Calculated properties

InGaZnO4 in the amorphous phase, In atom (bonded to 5 O; 3.43 Å from the defect) at interstitial H (charge -1; as H on metal; nearest metals Zn at 1.7 Å, Ga at 1.7 Å, Ga at 3.1 Å, In at 3.4 Å and In at 3.4 Å) by LAK on r2SCAN geometries (remark: such values missed their lab check, which had only other elements; a learned potential made the glass; usually not the lowest form at this charge; includes a lasting rearrangement of the glass) -> quadrupole coupling C_Q of ¹¹⁵In 248 MHz